Simulation summary

compound  space group  method  volume [A^3/atom]
zinc hexathiohypodiphosphate (Zn2P2S6)  C2/m  HSE06+D3  18.9